Calculated properties

Crystal & Space group & Method & Remark & E_mix (ref. K2SnO3 and K2SiO3, both Pnma) [meV per atom] \\
\hline
K8SnSi3O12 & Pm & GGA-PBEsol & doubtful: the cell and its end members may not have kept one structure & 35.28 \\